We ran PBEsol on TaMnPd6 (space group P-6m2) and found that its net magnetization is 0.53 μB per atom.

When Cu2FeSiS4 (space group Pmn21, No. 31) (up-up-down-down antiferromagnetic order) is calculated with PBEsol, the net magnetization is 0.00 μB per atom.

We ran rev-vdW-DF2 on Hf4VS9Te (space group P3m1, No. 156) (keeping the Hf4ZrS9Te lattice) and found that its net magnetization is 0.07 μB per atom.

When Hf2CrMn3 (space group R-3m) (+1.2% biaxial strain in the (10-10) plane) is calculated with PBEsol, the net magnetization is 0.31 μB per atom.